Simulation summary

We ran r2SCAN+rVV10 on Cu1 F11 Pd2 [Ibam, No. 72] and found that its states at the Fermi level per eV per atom of its element (Cu 3d) is 0.62, its states at the Fermi level per eV per atom of its element (Pd 4d) is 1.62 and its states at the Fermi level per eV per atom of its element (F 2p) is 0.55.
We ran DFT-r2SCAN on Co1 In1 Zr3 [C2/m, No. 12] and found that its states at the Fermi level per eV per atom of its element (Zr 4d) is 0.79, its states at the Fermi level per eV per atom of its element (Co 3d) is 0.59, its states at the Fermi level per eV per atom of its element (In 5s) is 0.030 and its states at the Fermi level per eV per atom of its element (In 5p) is 0.22.
We ran DFT-r2SCAN on Ag4 Ca1 Y3 [P4/mmm, No. 123] and found that its states at the Fermi level per eV per atom of its element (Ca 3d) is 0.46, its states at the Fermi level per eV per atom of its element (Y 4d) is 0.88 and its states at the Fermi level per eV per atom of its element (Ag 4d) is 0.054.
We ran DFT-r2SCAN on Yb2Pd3Ga9 [C2/c] and found that its states at the Fermi level per eV per atom of its element (Yb 5d) is 0.20, its states at the Fermi level per eV per atom of its element (Yb 4f) is 0.51, its states at the Fermi level per eV per atom of its element (Pd 4d) is 0.073, its states at the Fermi level per eV per atom of its element (Ga 4s) is 0.019 and its states at the Fermi level per eV per atom of its element (Ga 4p) is 0.094.